Computed values

monoclinic MnMoSi2 (space group P21)
functional: PBE
mean distance from the Si site to its 13 nearest neighbours: 2.724 Å